{"formula": "Mn3Fe2Si3", "sg": "#224", "case": "double counting: fixed, bands: r2scan, kelvin: 600, wavelength: 5000", "xc": "r2SCAN+DMFT at 600 K with a fixed double counting", "energy gap of the paramagnetic phase in the DMFT optical-response calculation [eV]": 0.0, "5000 nm optical reflectivity within DMFT [%]": 78, "DMFT absorption coefficient at 5000 nm [per μm]": 18.8, "DMFT optical conductivity integrated up to 0.5 eV, normalized to the band-structure value [%]": 90, "solar absorptance α_s of a planar surface (DMFT) [%]": 42.9, "light transmittance τ_v (metal film, thickness 10 nm, DMFT) [%]": 19}
{"formula": "Tb2FeCo2", "sg": "Cmce", "case": "double counting: fixed, bands: r2scan, kelvin: 600, wavelength: 5000", "xc": "r2SCAN+DMFT at 600 K with a fixed double counting", "remark": "4f levels left out", "energy gap of the paramagnetic phase in the DMFT optical-response calculation [eV]": 0.0, "5000 nm optical reflectivity within DMFT [%]": 82, "DMFT absorption coefficient at 5000 nm [per μm]": 26.5, "DMFT optical conductivity integrated up to 0.5 eV, normalized to the band-structure value [%]": 97, "solar absorptance α_s of a planar surface (DMFT) [%]": 37.2, "light transmittance τ_v (metal film, thickness 10 nm, DMFT) [%]": 19}
{"formula": "Mn13Ge2", "sg": "#12", "case": "double counting: fixed, bands: r2scan, kelvin: 600, wavelength: 5000", "xc": "r2SCAN+DMFT at 600 K with a fixed double counting", "energy gap of the paramagnetic phase in the DMFT optical-response calculation [eV]": 0.0, "5000 nm optical reflectivity within DMFT [%]": 81, "DMFT absorption coefficient at 5000 nm [per μm]": 24.5, "DMFT optical conductivity integrated up to 0.5 eV, normalized to the band-structure value [%]": 60, "solar absorptance α_s of a planar surface (DMFT) [%]": 40.1, "light transmittance τ_v (metal film, thickness 10 nm, DMFT) [%]": 22}